Simulation summary

We ran r2SCAN+U on Cr2Nb4O13 in Cm and found that its enthalpy of formation is -2.75 eV per atom.
We ran r²SCAN on ZrCrSi in Pnma and found that its enthalpy of formation is -0.63 eV per atom.
We ran r2SCAN+rVV10 on gold(I) iodide (AuI) in P4_2/ncm and found that its enthalpy of formation is -0.03 eV per atom. As measured, AuI (P42/ncm) has a formation enthalpy of 0 eV/atom (298 K).
We ran r2SCAN+U on Fe2Cr3O12 in Pbcn and found that its enthalpy of formation is -1.63 eV per atom.
We ran r²SCAN on LiNiBe5 in P-6m2 and found that its enthalpy of formation is -0.09 eV per atom.
We ran r²SCAN on terbium hydroxide (Tb(OH)3) in P2/m and found that its enthalpy of formation is -1.90 eV per atom.
We ran GGA-PBE on BaRh2Si2 in I4/mmm and found that its enthalpy of formation is -0.86 eV per atom.
We ran GGA-PBE on EuIn2 in P-3m1 and found that its enthalpy of formation is -0.47 eV per atom.
When BaLa2Cu2O6 in I4/mmm is calculated with r²SCAN, the enthalpy of formation is -2.49 eV per atom.
We ran r2SCAN+rVV10 on LiLuMgSe3 in R3m and found that its enthalpy of formation is -1.73 eV per atom.
We ran r²SCAN on Mn3Os in I4mm and found that its enthalpy of formation is -0.08 eV per atom.
We ran r2SCAN+U on LiCu9Fe10O20 in P2/m and found that its enthalpy of formation is -1.31 eV per atom.
When ZrTiCr2Ge2 in P-62m is calculated with r²SCAN, the enthalpy of formation is -0.49 eV per atom.
When IrAl2 in Fm-3m is calculated with GGA-PBE, the enthalpy of formation is -0.70 eV per atom.
When Gd4SbSe3 in I4/mmm is calculated with r2SCAN+rVV10, the enthalpy of formation is -1.88 eV per atom.
We ran r²SCAN on CaNi2PtO6 in C2 and found that its enthalpy of formation is -1.41 eV per atom.